## LiAgV2O6 in C2, monoclinic, treated as non-magnetic
r2SCAN results
volume per atom: 13.3 Å³ per atom

## BaFeCu5As2 in P4/mmm, tetragonal
r2SCAN+rVV10 results
volume per atom: 17.0 Å³ per atom